Relaxed structures from a DFT study of Cd on B's site at the As core of the 90° Shockley partial in BAs (F-43m)

They can include metastable forms and reference structures, such as a clean host or a free molecule. Learned potentials proposed many of the starting structures, and made any amorphous part.

The defect in the dipole's cell (As288B287Cd, charge +1), relaxed in r2SCAN:
576
Lattice="16.5858 -16.6472 0.0114 18.557 16.6472 -0.0169 0 0 13.5337" pbc="T T T"
As 17.344 -14.204 0.019
B 19.256 -13.496 0.022
As 13.289 -11.438 0.016
As 19.156 -11.423 0.015
B 15.241 -10.736 0.016
B 21.074 -10.704 0.01
As 21.04 -8.65 0.007
As 15.206 -8.648 0.012
B 17.162 -7.964 0.01
As 17.178 -5.886 0.01
As 22.984 -5.92 0.003
B 24.931 -5.265 0.018
B 7.258 -5.162 0.007
B 13.264 -5.167 0.006
B 19.139 -5.205 0.007
As 24.959 -3.213 0.03
As 7.192 -3.07 0.001
As 13.341 -3.079 0.006
As 19.216 -3.13 0.007
B 21.183 -2.456 -0.002
B 3.222 -2.429 0.023
B 15.353 -2.412 0.008
As 15.57 -0.337 0.02
B 0.998 0.353 0.03
B 17.551 0.351 0.003
As 17.784 2.424 0.008
As 6.495 2.489 0.005
As 12.067 2.553 0.021
B 25.713 2.996 0.013
B 19.768 3.116 0.004
B 14 3.177 0.008
As 25.841 5.134 0.023
As 14.079 5.228 0.008
As 19.886 5.193 0.006
B 16.021 5.901 0.005
B 21.867 5.874 0.008
As 10.252 7.976 -0.007
As 16.056 7.963 0.006
As 21.906 7.962 0.006
B 12.193 8.634 0.014
B 17.998 8.656 0.002
B 23.875 8.657 0.01
As 12.184 10.675 0.032
As 17.981 10.728 0
As 23.861 10.755 0.003
B 14.107 11.371 -0.004
B 19.919 11.43 0.001
As 19.843 13.508 0
B 15.96 14.157 -0.012
B 26.905 -2.582 0.111
As 2.995 -0.337 0.062
B 6.745 0.395 0.076
B 11.607 0.569 0.291
As 27.213 -0.584 0.427
B 9.951 0.563 0.989
As 29.514 -0.53 1.542
As 9.326 2.541 1.527
As 10.305 -2.999 1.589
B 7.367 5.965 1.643
As 14.425 -14.221 1.708
B 16.35 -13.507 1.712
As 16.237 -11.429 1.708
As 22.042 -11.397 1.692
B 12.275 -10.715 1.706
B 18.174 -10.734 1.705
As 18.135 -8.66 1.702
As 23.932 -8.65 1.678
As 12.265 -8.625 1.698
B 20.075 -7.968 1.7
B 25.876 -8.005 1.695
B 8.286 -7.949 1.709
B 14.227 -7.938 1.705
As 25.874 -5.976 1.704
As 14.239 -5.853 1.705
As 20.087 -5.905 1.699
As 8.288 -5.826 1.697
B 16.216 -5.184 1.704
B 22.032 -5.233 1.696
B 10.28 -5.12 1.651
As 22.088 -3.174 1.696
As 4.247 -3.102 1.717
As 16.294 -3.105 1.707
B 29.706 -2.569 1.697
B 24.026 -2.527 1.712
B 6.203 -2.362 1.727
B 12.384 -2.351 1.682
B 18.28 -2.426 1.7
As 24.165 -0.467 1.679
As 18.473 -0.352 1.691
B 20.469 0.338 1.668
B 33.241 0.335 1.68
B 14.691 0.365 1.725
As 14.898 2.443 1.702
As 20.724 2.41 1.691
As 3.649 2.455 1.707
Cd 28.718 2.898 1.677
B 16.857 3.125 1.701
B 22.751 3.073 1.694
B 5.527 3.195 1.687
B 11.18 3.3 1.683
As 16.965 5.198 1.698
As 22.849 5.167 1.698
As 11.205 5.307 1.691
As 28.827 5.377 1.696
B 24.849 5.838 1.717
B 13.144 5.931 1.697
B 18.926 5.889 1.697
As 13.16 7.97 1.705
As 18.968 7.966 1.696
As 24.875 7.96 1.703
B 15.093 8.652 1.697
B 20.926 8.661 1.697
As 15.075 10.709 1.697
As 20.913 10.746 1.695
B 17.001 11.409 1.693
B 22.867 11.457 1.696
As 16.929 13.475 1.687
B 18.839 14.195 1.69
As 18.627 16.289 1.695
B 27.806 -5.319 1.754
As 27.803 -3.289 1.799
As 12.729 -0.278 1.766
B 3.97 0.376 1.767
As 26.383 2.195 1.785
As 6.034 -0.265 1.864
B 26.067 0.199 1.927
As 9.848 -0.232 3.023
B 8.356 3.274 3.248
B 9.4 -2.297 3.291
As 8.331 5.299 3.314
As 17.347 -14.203 3.407
B 19.257 -13.492 3.406
As 13.287 -11.441 3.396
As 19.154 -11.424 3.397
B 15.24 -10.739 3.398
B 21.075 -10.722 3.39
As 15.207 -8.652 3.394
As 21.036 -8.666 3.389
As 9.263 -8.634 3.426
B 17.163 -7.967 3.394
B 22.969 -7.986 3.376
B 11.251 -7.939 3.39
As 17.179 -5.889 3.393
As 22.968 -5.947 3.385
As 11.259 -5.822 3.371
B 24.91 -5.325 3.391
B 13.253 -5.152 3.397
B 19.138 -5.205 3.391
B 7.308 -5.103 3.4
As 24.917 -3.308 3.396
As 30.645 -3.208 3.407
As 13.31 -3.056 3.406
As 19.214 -3.133 3.39
As 7.297 -2.967 3.392
B 21.173 -2.454 3.387
B 3.205 -2.433 3.401
B 15.337 -2.405 3.404
As 21.328 -0.377 3.377
As 32.311 -0.405 3.354
As 2.978 -0.34 3.414
As 15.551 -0.331 3.44
B 23.273 0.291 3.352
B 30.313 0.279 3.378
B 1.005 0.355 3.392
B 11.788 0.396 3.441
B 17.557 0.351 3.409
As 17.789 2.425 3.393
As 12.029 2.484 3.371
As 6.473 2.556 3.393
B 13.976 3.141 3.39
B 19.775 3.114 3.389
B 32.012 3.118 3.42
As 25.834 5.128 3.428
As 14.066 5.209 3.388
As 19.89 5.194 3.388
B 16.014 5.888 3.389
B 21.874 5.878 3.389
B 27.829 5.914 3.412
B 10.253 5.965 3.375
As 10.252 7.992 3.386
As 16.05 7.954 3.387
As 21.914 7.972 3.387
B 12.197 8.635 3.4
B 17.993 8.651 3.388
B 23.889 8.675 3.391
As 12.19 10.669 3.42
As 17.977 10.723 3.386
As 23.888 10.788 3.385
B 14.106 11.382 3.395
B 19.914 11.425 3.385
As 19.834 13.502 3.381
B 15.954 14.165 3.38
B 26.818 -2.603 3.508
As 23.638 2.365 3.451
B 25.689 2.993 3.505
As 30.15 2.31 3.584
B 6.924 0.561 3.688
As 26.489 -0.606 3.81
B 8.569 0.554 4.398
As 24.212 -0.574 4.931
As 9.196 2.522 4.926
As 10.293 -2.998 5.04
B 7.374 5.953 5.03
As 14.462 -14.209 5.11
B 16.377 -13.504 5.116
As 16.242 -11.428 5.094
As 22.039 -11.388 5.09
B 12.286 -10.747 5.088
B 18.176 -10.733 5.091
As 18.135 -8.661 5.087
As 23.935 -8.654 5.065
As 12.252 -8.648 5.079
B 14.22 -7.957 5.085
B 20.074 -7.973 5.082
B 25.873 -7.993 5.087
B 8.279 -7.933 5.105
As 25.871 -5.962 5.095
As 14.236 -5.868 5.083
As 20.084 -5.912 5.082
As 8.284 -5.824 5.095
B 27.806 -5.314 5.124
B 16.215 -5.193 5.085
B 22.027 -5.246 5.077
B 10.273 -5.118 5.068
As 22.074 -3.197 5.078
As 4.227 -3.119 5.086
As 16.3 -3.115 5.086
B 24.013 -2.588 5.075
B 29.658 -2.526 5.094
B 6.164 -2.365 5.082
B 18.284 -2.428 5.084
B 12.336 -2.346 5.118
As 18.482 -0.352 5.094
As 29.484 -0.44 5.064
B 20.455 0.343 5.078
B 33.248 0.347 5.052
B 3.851 0.373 5.121
B 14.573 0.371 5.144
As 14.882 2.441 5.091
As 20.698 2.417 5.097
As 3.646 2.462 5.089
B 16.852 3.12 5.084
B 22.693 3.095 5.107
B 28.992 3.073 5.143
B 5.532 3.214 5.089
B 11.131 3.176 5.057
As 11.178 5.237 5.062
As 16.963 5.196 5.081
As 22.838 5.18 5.089
As 28.884 5.176 5.076
B 13.123 5.898 5.08
B 18.926 5.885 5.081
B 24.842 5.855 5.099
As 13.149 7.95 5.087
As 18.967 7.962 5.079
As 24.87 7.97 5.089
B 15.088 8.635 5.078
B 20.925 8.655 5.08
As 15.077 10.692 5.077
As 20.909 10.739 5.076
B 16.999 11.41 5.078
B 22.861 11.444 5.076
As 16.931 13.482 5.073
B 18.846 14.197 5.074
As 18.646 16.291 5.065
As 27.792 -3.284 5.16
As 5.801 -0.283 5.171
As 12.497 -0.256 5.24
As 26.987 2.343 5.15
B 27.529 0.3 5.312
As 8.675 -0.262 6.403
B 9.142 -2.327 6.666
As 21.421 -0.381 6.73
As 32.361 -0.375 6.746
B 23.472 0.301 6.702
B 30.413 0.3 6.719
As 23.741 2.371 6.746
B 8.354 3.255 6.658
As 8.324 5.283 6.716
As 17.36 -14.202 6.8
B 19.267 -13.494 6.796
As 13.29 -11.441 6.783
As 19.16 -11.421 6.783
B 15.243 -10.738 6.785
B 21.076 -10.703 6.777
As 9.28 -8.672 6.783
As 15.203 -8.653 6.779
As 21.042 -8.649 6.775
B 11.254 -7.96 6.768
B 17.161 -7.966 6.779
B 22.979 -7.966 6.76
As 17.178 -5.887 6.778
As 22.986 -5.918 6.77
As 11.27 -5.85 6.751
B 24.932 -5.264 6.786
B 7.257 -5.158 6.782
B 13.261 -5.173 6.775
B 19.14 -5.204 6.775
As 24.962 -3.213 6.797
As 30.644 -3.234 6.764
As 7.191 -3.068 6.772
As 13.34 -3.084 6.775
As 19.22 -3.129 6.776
B 21.19 -2.452 6.768
B 3.222 -2.429 6.792
B 15.35 -2.415 6.776
As 2.998 -0.337 6.832
As 15.568 -0.338 6.79
B 1.003 0.355 6.802
B 6.747 0.396 6.843
B 17.548 0.35 6.773
As 17.779 2.424 6.78
As 29.994 2.377 6.815
As 6.499 2.49 6.771
As 12.065 2.553 6.787
B 25.825 3.008 6.796
B 19.76 3.117 6.781
B 31.952 3.124 6.778
B 13.998 3.177 6.774
As 25.85 5.131 6.779
As 14.078 5.229 6.775
As 19.885 5.193 6.776
B 27.844 5.846 6.766
B 10.252 5.943 6.751
B 16.02 5.902 6.772
B 21.868 5.876 6.779
As 10.252 7.975 6.759
As 16.055 7.963 6.772
As 21.905 7.963 6.776
B 12.193 8.633 6.781
B 17.997 8.657 6.771
B 23.874 8.655 6.78
As 12.183 10.673 6.798
As 17.98 10.729 6.769
As 23.861 10.755 6.772
B 14.108 11.365 6.764
B 19.919 11.431 6.769
As 19.843 13.509 6.769
B 15.944 14.176 6.758
B 26.904 -2.587 6.876
B 11.606 0.569 7.059
As 27.215 -0.589 7.177
B 9.951 0.564 7.756
As 29.495 -0.564 8.31
As 9.327 2.541 8.294
As 23.934 -8.65 8.445
B 10.279 -5.122 8.417
As 10.305 -3.002 8.356
B 12.382 -2.352 8.449
As 24.234 -0.41 8.449
B 20.474 0.339 8.434
B 33.239 0.345 8.449
B 11.18 3.301 8.45
B 7.369 5.965 8.41
As 14.421 -14.213 8.477
B 16.353 -13.501 8.48
As 16.242 -11.426 8.474
As 22.045 -11.396 8.459
B 12.259 -10.783 8.474
B 18.179 -10.73 8.472
As 12.236 -8.669 8.466
As 18.138 -8.657 8.469
B 8.291 -7.962 8.476
B 14.211 -7.968 8.472
B 20.08 -7.963 8.467
B 25.877 -8.007 8.462
As 25.873 -5.978 8.472
As 14.228 -5.872 8.472
As 20.094 -5.897 8.466
As 8.29 -5.833 8.464
B 27.805 -5.324 8.521
B 16.21 -5.194 8.471
B 22.043 -5.221 8.463
As 22.108 -3.153 8.464
As 4.248 -3.102 8.484
As 16.291 -3.112 8.474
B 29.702 -2.591 8.463
B 24.061 -2.495 8.481
B 6.203 -2.358 8.494
B 18.279 -2.428 8.467
As 18.474 -0.353 8.458
As 12.727 -0.279 8.533
B 3.976 0.377 8.534
B 14.688 0.365 8.492
As 26.737 2.313 8.544
As 14.893 2.442 8.469
As 20.733 2.41 8.457
As 3.663 2.457 8.474
B 28.88 2.982 8.469
B 16.848 3.125 8.468
B 22.773 3.072 8.46
B 5.537 3.196 8.453
As 28.829 5.122 8.462
As 16.962 5.198 8.465
As 22.858 5.166 8.464
As 11.205 5.307 8.458
B 24.862 5.83 8.484
B 13.143 5.931 8.464
B 18.923 5.89 8.464
As 13.16 7.969 8.471
As 18.966 7.967 8.463
As 24.879 7.954 8.47
B 15.093 8.65 8.464
B 20.924 8.662 8.464
As 15.076 10.705 8.463
As 20.913 10.746 8.462
B 16.998 11.415 8.459
B 22.866 11.457 8.463
As 16.922 13.486 8.453
B 18.835 14.198 8.457
As 18.625 16.292 8.462
As 27.797 -3.295 8.566
As 6.036 -0.263 8.631
B 26.192 0.281 8.707
As 9.848 -0.232 9.79
B 8.358 3.274 10.016
B 22.971 -7.983 10.143
As 11.257 -5.83 10.134
B 9.4 -2.296 10.056
As 21.343 -0.372 10.136
As 32.285 -0.383 10.109
B 23.295 0.301 10.11
B 30.234 0.306 10.076
As 29.963 2.386 10.113
As 12.028 2.484 10.139
B 19.769 3.114 10.146
B 31.941 3.114 10.142
As 8.332 5.298 10.082
B 10.254 5.965 10.143
As 17.977 10.723 10.149
As 23.888 10.787 10.149
As 19.834 13.502 10.145
B 15.942 14.176 10.143
As 17.365 -14.201 10.161
B 19.269 -13.489 10.165
As 13.286 -11.448 10.164
As 19.158 -11.422 10.163
B 15.241 -10.743 10.163
B 21.078 -10.719 10.157
As 9.278 -8.676 10.166
As 15.204 -8.658 10.161
As 21.039 -8.663 10.155
B 11.249 -7.951 10.153
B 17.161 -7.969 10.16
As 17.179 -5.891 10.159
As 22.972 -5.943 10.152
B 24.914 -5.321 10.157
B 13.25 -5.158 10.163
B 19.139 -5.204 10.157
B 7.306 -5.098 10.159
As 24.925 -3.301 10.164
As 30.643 -3.219 10.171
As 13.308 -3.061 10.171
As 19.218 -3.131 10.155
As 7.297 -2.965 10.155
B 3.205 -2.433 10.166
B 15.335 -2.407 10.169
B 21.181 -2.449 10.152
As 2.982 -0.34 10.178
As 15.549 -0.332 10.205
B 1.011 0.356 10.154
B 11.787 0.396 10.208
B 17.554 0.351 10.173
As 17.785 2.425 10.155
As 23.704 2.361 10.181
As 6.476 2.557 10.161
B 13.973 3.141 10.158
As 25.845 5.126 10.205
As 14.065 5.209 10.155
As 19.89 5.194 10.151
B 27.844 5.838 10.169
B 16.012 5.888 10.156
B 21.875 5.878 10.152
As 10.252 7.991 10.153
As 16.05 7.954 10.154
As 21.914 7.972 10.151
B 12.196 8.633 10.167
B 17.992 8.651 10.153
B 23.889 8.673 10.156
As 12.189 10.667 10.187
B 14.106 11.374 10.16
B 19.913 11.425 10.15
B 26.823 -2.597 10.276
B 25.817 3.003 10.252
B 6.925 0.562 10.455
As 26.511 -0.592 10.586
B 8.57 0.554 11.165
As 24.215 -0.568 11.696
As 9.196 2.522 11.695
As 14.465 -14.21 11.833
B 16.378 -13.504 11.838
As 23.935 -8.654 11.831
As 12.253 -8.648 11.845
B 20.075 -7.972 11.848
B 8.279 -7.933 11.843
As 14.237 -5.868 11.848
As 20.084 -5.911 11.848
As 8.285 -5.824 11.842
B 22.028 -5.245 11.843
B 10.272 -5.118 11.829
As 22.076 -3.195 11.844
As 10.293 -2.998 11.804
B 24.016 -2.583 11.841
B 29.657 -2.531 11.844
B 6.164 -2.365 11.847
B 18.284 -2.427 11.848
As 29.479 -0.448 11.803
B 20.456 0.343 11.833
B 33.249 0.343 11.807
As 20.701 2.417 11.838
B 16.852 3.12 11.848
B 22.7 3.093 11.832
B 28.996 3.071 11.816
B 11.131 3.176 11.826
As 11.178 5.236 11.83
As 16.963 5.196 11.847
As 22.839 5.179 11.848
B 13.123 5.898 11.847
B 18.926 5.885 11.845
B 7.374 5.953 11.797
As 18.967 7.962 11.844
B 15.088 8.635 11.846
B 20.925 8.654 11.845
As 15.077 10.691 11.845
As 20.909 10.739 11.841
B 16.999 11.408 11.839
B 22.861 11.444 11.841
As 16.932 13.479 11.832
B 18.846 14.196 11.836
As 18.647 16.29 11.82
As 16.242 -11.428 11.856
As 22.039 -11.388 11.857
B 12.286 -10.747 11.855
B 18.177 -10.732 11.855
As 18.135 -8.661 11.852
B 14.221 -7.957 11.852
B 25.873 -7.993 11.853
As 25.871 -5.962 11.862
B 27.806 -5.314 11.891
B 16.216 -5.193 11.85
As 27.791 -3.284 11.929
As 4.228 -3.119 11.851
As 16.3 -3.114 11.851
B 12.336 -2.346 11.883
As 18.482 -0.352 11.854
As 5.801 -0.283 11.937
B 3.852 0.373 11.887
B 14.573 0.371 11.91
As 26.991 2.345 11.948
As 14.882 2.441 11.856
As 3.646 2.462 11.854
B 5.532 3.214 11.856
As 28.887 5.175 11.858
B 24.843 5.855 11.871
As 13.149 7.95 11.855
As 24.87 7.97 11.851
As 12.497 -0.256 12.005
B 27.533 0.301 12.102
As 8.675 -0.262 13.17
As 30.182 2.284 13.345
B 9.143 -2.328 13.432
B 30.468 0.243 13.419
B 8.352 3.254 13.426
As 9.264 -8.629 13.523
B 22.977 -7.967 13.526
B 11.256 -7.948 13.532
As 11.272 -5.841 13.514
As 30.645 -3.226 13.529
As 21.406 -0.384 13.49
As 32.389 -0.409 13.5
B 23.446 0.294 13.464
As 23.681 2.372 13.481
B 32.024 3.123 13.494
As 8.323 5.283 13.483
B 10.252 5.943 13.518
B 27.83 5.923 13.522
